Simulation summary

BiScS3 (P21/m, no. 11)
functional: MACE-MPA-0 (machine-learned potential)
lowest optical phonon at the zone centre (negative if imaginary): 42.15 cm⁻¹

RuPt (P4/mmm, no. 123), shear strain of +6.75% between the [100] and [001] directions
functional: PBEsol
density of states within about 0.2 eV of the Fermi level: 1.392 states/eV per atom
mean Fermi velocity: 4.768 10⁵ m/s
energy relative to the unstrained cell: 44.00 meV/atom
shear stress: 14.61 GPa

Te2Se (P63mc, no. 186), ε = +3% along [1-100], all other strain components zero
functional: evGW0@PBEsol
calculated smallest direct gap: 0.774 eV

Sc2C3N6 (C2/m, no. 12)
functional: MS1
mean electron mass: 0.92 electron masses

SrHg2Sn2 (I4/mmm, no. 139)
functional: HSE06
remark: without LO-TO splitting
top optical phonon: 140 cm⁻¹

L21 TiCu2In
functional: LDA
density of states within about 0.2 eV of the Fermi level: 0.464 states/eV per atom
mean Fermi velocity: 4.551 10⁵ m/s

LaCu2Zn2 (I4/mmm, no. 139), (110)-plane biaxial strain: +3%
functional: PET-OMAD-S (machine-learned potential)
volume: 18 Å³ per atom

Yb6LuScO2 (Fm-3m)
functional: r²SCAN
remark: doubtful
volume: 23 Å³ per atom